Simulation summary

| Compound | Space group | System | Theory | Remark | Mean size of an atom's magnetic moment [μB] | Largest size of an atom's magnetic moment [μB] |
|---|---|---|---|---|---|---|
| orthorhombic dinickel silicide (Ni2Si) | Pnma | random distribution of silicon vacancies, defect concentration 36% on the Si sublattice, 12.0 per 100 sites overall, FM starting configuration | r2SCAN on PBEsol geometries | the lattice partly rebuilt itself on relaxing; not fully relaxed; this functional tends to overestimate metals' moments | 0.04 | 0.73 |